Formula & Space group & Theory & Result \\
\hline
Co9NdSi4 & I4/mcm & DFT-r2SCAN & field gradient Vzz (Si) -1.91 ×10²¹ V/m²; field gradient's asymmetry (Si) 0.53 \\
Hg2Li3Mg & P-3m1 & DFT-r2SCAN & field gradient Vzz (Mg) 0.22 ×10²¹ V/m²; field gradient's asymmetry (Mg) 0.00; quadrupole coupling size (Mg) 1.07 MHz; highest NQR line (Mg) 0.322 MHz \\